Simulation summary

r²SCAN predicts that SrCa2V2O8 in R-3m has a largest atomic spin magnetic moment of 0.000 Bohr magnetons. PET-OMat-S+D3(BJ) (machine-learned potential) predicts that 2H-ScCuO$_{2}$ in P6$_{3}$/mmc (biaxial ε$_{∥}$ = +1.2%, (10$\bar{1}$0) plane) has a lowest zone-center optical phonon frequency (negative if imaginary) of 34.78 1/cm. revPBE gives K$_{2}$AgSbS$_{4}$ in Fddd (remark: without LO-TO splitting) a highest-frequency Γ mode without LO–TO splitting of 363 1/cm. r²SCAN predicts that Ga$_{5}$AlN$_{6}$ in R3 has an a-axis lattice constant of 5.497 Å, a length of lattice vector c of 15.48 Å, a density ρ of 5.651 g/cm3, a mean NN distance of 1.923 Å, a shortest Ga–neighbor distance in the first coordination shell of 1.941 Å and a maximum distance from Ga to its first-shell neighbors of 1.959 Å. GGA-PBEsol gives CsTi$_{2}$CP in P4mm an E$_{f}$ of -0.43 eV per atom. PET-OMAD-S (machine-learned potential) gives ZnSiN$_{2}$ (zinc silicon nitride) in P3m1 (under 4.5 GPa) a lowest zone-center optical phonon frequency (negative if imaginary) of 172.2 1/cm. GGA-PBEsol gives LaHf$_{3}$Bi$_{5}$ in P$\bar{6}$2m a DOS within ~0.2 eV of E$_{F}$ of 0.538 states/eV per atom. SevenNet-0 (machine-learned potential) predicts that HfVMnOs in F$\bar{4}$3m has a bulk elastic modulus of 170 GPa. GFN1-xTB (tight binding) gives ordered GaP$_{0.75}$As$_{0.25}$ in Cm a volume of 22.8 Å³/atom. r2SCAN+rVV10 predicts that LiCr$_{3}$O$_{8}$ in Pnnm (remark: not the ground state; doubtful: it includes the strain energy of another functional's geometry) has an E$_{f}$ of -2.06 eV per atom. GW (G0W0 from PBEsol) gives ordered Sc$_{0.75}$In$_{0.25}$N in Cmmm a calculated E$_{gap}$ of 1.77 eV. GGA-PBE predicts that CsBi$_{2}$ in Fd$\bar{3}$m (remark: doubtful: it includes the strain energy of another functional's geometry) has an E$_{f}$ of -0.26 eV per atom.